DFT results

Task: estimate the PBE0-D3(BJ)/SMD//B3LYP-D4 with no outer waters result for the aqueous equilibrium [Ni(H2O)6]²⁺ + C2H4O7P2⁴⁻ ⇌ [Ni(C2H4O7P2)(H2O)4]²⁻ + 2 H2O (ligand, in any protonation state: 1-hydroxyethane-1,1-diphosphonate) (remark: the same calculation in ωB97M-V/SMD missed its lab check; the method's mean absolute error on like measurements is 8.8 log units).
Answer: log₁₀ K_bind (25 °C) 31.2

Q: What does PBE0-D3(BJ)/SMD//B3LYP-D4 with no outer waters give for the aqueous equilibrium [Ru(H2O)6]³⁺ + C6H5O7³⁻ ⇌ [Ru(C6H5O7)(H2O)3] + 3 H2O (ligand, in any protonation state: citrate) (remark: the same calculation in ωB97M-V/SMD missed its lab check; the method's mean absolute error on like measurements is 8.8 log units)?
A: The log₁₀ K_bind (25 °C) is 43.8.

Task: estimate the r2SCAN-D4/SMD//B3LYP-D4 with no outer waters result for the ligand exchange [Pt(H₂O)₄]²⁺ + C₂O₄²⁻ ⇄ [Pt(C₂O₄)(H₂O)₂]⁰ + 2 H₂O in aqueous medium (ligand, in any protonation state: oxalate) (remark: the same calculation in ωB97M-V/SMD missed its lab check; the method's mean absolute error on like measurements is 8.8 log units).
Answer: log₁₀ K_bind (25 °C) 26.6

Task: estimate the PBE0-D3(BJ)/SMD//B3LYP-D4 with no outer waters result for the aqueous equilibrium [Bi(H2O)8]³⁺ + Cl⁻ ⇌ [BiCl(H2O)7]²⁺ + H2O (remark: the same calculation in ωB97M-V/SMD missed its lab check; the method's mean absolute error on like measurements is 8.8 log units).
Answer: log₁₀ K_bind (25 °C) 13.0

Task: estimate the PBE0-D3(BJ)/SMD//B3LYP-D4 with no outer waters result for the aqueous equilibrium [Ga(H2O)6]³⁺ + C4H5NO4²⁻ ⇌ [Ga(C4H5NO4)(H2O)3]⁺ + 3 H2O (ligand, in any protonation state: L-aspartate) (remark: the same calculation in ωB97M-V/SMD missed its lab check; the method's mean absolute error on like measurements is 8.8 log units).
Answer: log₁₀ K_bind (25 °C) 34.8

Task: estimate the PBE0-D3(BJ)/SMD//B3LYP-D4 with 12 explicit outer waters result for the reaction of [Hg(NH₃)₃(H₂O)₂]²⁺ with NH₃ in water to give [Hg(NH₃)₄]²⁺ and 2 H₂O (remark: the same calculation in ωB97M-V/SMD missed its lab check; the method's mean absolute error on like measurements is 2.2 log units).
Answer: log₁₀ K_bind (25 °C) 1.6

Q: What does LC-ωPBE-D3(BJ)/SMD//B3LYP-D4 with no outer waters give for complex formation in water (C₃H₅O₃⁻ + [Ga(H₂O)₆]³⁺ ⇌ [Ga(C₃H₅O₃)(H₂O)₄]²⁺ + 2 H₂O) (ligand, in any protonation state: L-lactate) (remark: the same calculation in ωB97M-V/SMD missed its lab check; the method's mean absolute error on like measurements is 8.8 log units)?
A: The log₁₀ K_bind (25 °C) is 13.5.

Task: estimate the r2SCAN-D4/SMD//B3LYP-D4 with no outer waters result for the aqueous equilibrium [Co(H2O)6]²⁺ + C2H3O3⁻ ⇌ [Co(C2H3O3)(H2O)4]⁺ + 2 H2O (ligand, in any protonation state: glycolate) (remark: the same calculation in ωB97M-V/SMD missed its lab check; the method's mean absolute error on like measurements is 8.8 log units).
Answer: log₁₀ K_bind (25 °C) 6.0